First-principles data

Crystal & Space group & Functional & Result \\
\hline
NiC8O2N6H12S2 & P21/c & r2SCAN+rVV10 & density 1.65 g/cc; formation energy with respect to competing phases 319 meV per atom; cohesive energy E$_c$ 4.45 eV per atom \\
TiMo2AlC2 & P63/mmc & r2SCAN & shear modulus μ 138 GPa; Young's modulus E 346 GPa \\
F56 I8 Mg1 Xe7 & C2/m, no. 12 & r2SCAN+rVV10 & average volume per atom 16.1 A^3/atom \\
BaNiTeO6 & P312 & r2SCAN & B$_0$ 106 GPa \\
double perovskite Ba$_2$MnMoO$_6$ & Fm$\bar{3}$m, no. 225 & r2SCAN+U & energy gain of noncollinear order over the lowest collinear state 0.0 meV per magnetic atom; stabilisation energy of non-collinear magnetic order at fixed crystal structure 0.0 meV per magnetic atom; noncoplanar energy gain ΔE vs. the lowest collinear or coplanar spin arrangement 0.0 meV per magnetic atom; E(trial's own order) − E(lowest order found, collinear or not) 0.0 meV per magnetic atom; m$_{net}$ per magnetic atom (spins free to rotate) 0.00 Bohr magnetons; magnetization allowing for noncollinear spins 0.00 T \\
MgCd15Zn16Se32 & I-4m2 & HSEsol & average volume per atom 24.9 A^3/atom \\
half-Heusler yttrium palladium bismuthide & - & r2SCAN+rVV10 & formation energy from the elements -1.05 eV per atom \\
Ag2 F4 Ni1 & Pbam, no. 55 & r2SCAN & average volume per atom 12.8 A^3/atom \\